surface reaction MoOCl₄(a) → MoCl₄(a) + O(a) on the Si termination of hexagonal MoSi₂(101̄1); harmonic transition-state theory on RPBE//rev-vdW-DF2 (remark: it probably has a faster way to split; only an estimate, as no saddle converged; further bonds break past the saddle); lg(k_fwd/s⁻¹) at 200 °C: 7.2; lg(k_fwd/s⁻¹) at 300 °C: 8.2; lg(k_fwd/s⁻¹) at 400 °C: 9.0; log10 of the reaction probability per incident gas molecule at 300 °C: 0.0
InGaZnO₄ in a low-density amorphous state at 5.53 g/cm³, H atom (neighbours Zn at 1.69 Å (which has 3 O), Zn at 1.69 Å (3 O); nearest O at 2.74 and 2.88 Å) at an O vacancy holding one H (charge -1; as H on metal; the missing O was bonded to 1 Ga and 3 Zn; nearest metals Zn at 2.0 Å, Ga at 2.2 Å, Zn at 2.5 Å, Zn at 2.5 Å and Zn at 2.7 Å); LAK on r2SCAN geometries (remark: such values missed their lab check, which had only other elements; a learned potential made the glass; it may ionize in a larger cell; metals trap two of the electrons, and in HSE06 such forms are almost never as stable as charge +1); ²H quadrupole coupling constant C_Q: 0.068 MHz; EFG asymmetry parameter η: 0.31
aqueous cleavage of the Si-O bond of SiF2-O in the ring SiF2O(SiH2O)4 (a cluster model of SiO2) by HF2⁻, 3 extra explicit H2O, [etchant] = 1 M, associative pathway; ωB97M-V/SMD//B3LYP-D4 (remark: this method missed its lab check; the change with temperature is unreliable); Gibbs free energy barrier at 80 °C (largest rise from the reactants or any preceding minimum): 34.2 kJ/mol; log10 of the Eyring rate constant per bond (s⁻¹) at 80 °C and 1 M etchant: 7.8
amorphous HfO₂ surface with an OH density of 6.7 nm⁻², reaction O-H* + HfCp2Me2 → O-Hf(C5H5)2Me* + CH4 (HfCp2Me2 = bis(cyclopentadienyl)dimethylhafnium) at a full inhibitor layer of aniline (bound by aniline + OH* → C6H6N* + H2O; 4.2 per nm²), 1.19 nm² slab cell, gas phase at 10 Pa; transition-state theory on optB88-vdW//r2SCAN+rVV10 (remark: not checked against measurements; from a constrained structure, not a true saddle; one patch of a glass that a learned potential made; the final products' energy is unknown; with estimated vibrations); base-10 logarithm of the per-site net rate in s⁻¹ at 150 °C, assuming no competing reactions: -64.2; base-10 logarithm of the per-site net rate in s⁻¹ at 250 °C, assuming no competing reactions: -52.4; base-10 logarithm of the per-site net rate in s⁻¹ at 350 °C, assuming no competing reactions: -44.4
OH-terminated a-MoO₃ (4.1 OH/nm²) as a model for molybdenum native oxide, reaction O-[C3H9Si]* + Hf(NMe2)4 → O-Hf(NMe2)3* + [C3H9Si]NMe2 (Hf(NMe2)4 = tetrakis(dimethylamido)hafnium) at a full inhibitor layer of (dimethylamino)trimethylsilane (bound by SiMe3(NMe2) + H* → SiC3H9* + C2H7N; 2.7 per nm²), less one molecule per cell,, surface cell area 1.46 nm²; HSE06-D3(BJ)//r2SCAN+rVV10 (remark: not checked against measurements; from a constrained structure, not a true saddle; its electronic state is in doubt; may be too low, as electrons probably enter the slab's coarsely sampled conduction band; one patch of a glass that a learned potential made); apparent activation energy relative to the separated reactants: 1.63 eV; Ea from the adsorbed state: 2.88 eV
bare W(110), surface W atom (bonded to 10 W, and to O and C of the adsorbate; 0.1 Å above the adsorbate-free surface's top heavy atom; one of 2 alike) beside reacted CO2 (split into CO (on W) and O (on W)), coverage 0.88 per nm²; r2SCAN+rVV10 (remark: other products may be lower); minimum W–W bond length: 2.65 Å; d_max(W–W): 3.21 Å; bond length between surface W and adsorbate O: 2.18 Å; bond length between surface W and adsorbate C: 2.20 Å
gas-phase dissociative electron attachment e⁻ + CoMe → Co + CH3⁻; ωB97M-V//ωB97X-D3(BJ) (remark: not checked against measurements; the double hybrid and the other functionals disagree); thermochemical reaction threshold ΔE(0 K): 2.56 eV
P4 Zr7 (space group C2/m); RPBE//rev-vdW-DF2 (remark: not checked against measurements); formation free energy at 200 °C with harmonic phonons, referenced to solid Zr and black phosphorus: -1.149 eV atom⁻¹; formation free energy at 300 °C with harmonic phonons, referenced to solid Zr and black phosphorus: -1.143 eV atom⁻¹; formation free energy at 400 °C with harmonic phonons, referenced to solid Zr and black phosphorus: -1.137 eV atom⁻¹
[Ru(OH)₅(H₂O)]⁻(aq), octahedral, spin multiplicity 3; B3LYP-D4/C-PCM with no outer waters; max. harmonic vib. freq.: 3804 cm-1
otherwise H-covered Si(001)-2×1 with rebonded SB steps, reaction Si2H6(g) → Si2H5* + H* (dissociative adsorption) at two neighbouring rebonded atoms at a step's foot (bare Ge and bare Ge), 4.73 nm² cell; r2SCAN+rVV10; Si-Ge bond length of the newly formed bond in the product: 2.38 Å; H-Ge bond length of the newly formed bond in the product: 1.54 Å
O_i in the Ru(0001)-electrode/amorphous SiO₂/Ru(0001)-electrode stack with 1.1 nm⁻² of excess O, 5.8 Å from the electrode surface plane at interface 1, inside amorphous SiO₂, 10.5×10¹³ cm⁻²; HSE06 hybrid DFT (remark: one site in one model; includes a false magnetism of the electrode; far spins add noise; only one void was searched; not checked against measurements); ΔEf at the gate-electrode Fermi level, O₂ molecules as reference: 0.91 eV
CHC adsorbed on θ-CuAl₂(001) with Al termination; RPBE//rev-vdW-DF2 (remark: the same calculation in rev-vdW-DF2 missed its lab check; the surface itself rearranges); energy of formation from CH₄(g) and H₂(g): 3.73 eV